Simulation summary

A tungsten-on-sulfur antisite defect (W_S) in I-copper tungsten sulfide (space group #121) was studied in HSE06, where its (2-/-) CTL below the CBM equals 0.02 eV.